Computed values

compound, symmetry, theory, density ρ [g/cc], energy above the convex hull of competing phases [meV/atom], DOS at the Fermi level [per eV per atom]
LaCuSi3, "I4mm, tetragonal", GGA-PBEsol, 5.52, 50, 0.43